Simulation summary

[DFT (r2SCAN)] W6Ni7 (R-3m) (remark: the magnetic order is undecided): maximum on-site magnetic moment = 0.47 μB, J_s = 0.21 T, magnitude of the spin polarisation P at the Fermi energy = 2 %, energy change from FM to the most stable non-FM ordering = 1 meV per magnetic atom